## NO adsorbed on bare Ni(111), coverage 1.20 per nm², intact
rev-vdW-DF2 results
shortest N(adsorbate)-Ni(surface) bond length: 1.86 Å